Computed values

When P substitutional for Si at the C11b MoSi₂ (211) twin boundary (solute at the Si site with the most free volume, 1 atom per 0.85 nm²) is calculated with r²SCAN (remark: not checked against measurements), the segregation energy from a substitutional site in bulk MoSi2 (negative if bound) is -0.03 eV.